{"compound": "cubic Y2O3", "space_group": "Ia-3", "system": "F on O's site next to a vacancy of Y, charge -1, spin 1/2, on the Y site with 6 O at a mean 2.28 Å, about C1 symmetry, nucleus: Y with 6 O at 2.11 to 2.40 Å, 2.4 Å from the atom with the most spin", "method": "DD-PBE0 on HSE06 geometries", "remark": "this charge is never the stable one; the isotropic part lacks core polarization", "⁸⁹Y isotropic hyperfine coupling constant [MHz]": 5.12, "⁸⁹Y dipolar hyperfine coupling constant T (A∥ = A_iso + 2T) [MHz]": -0.69}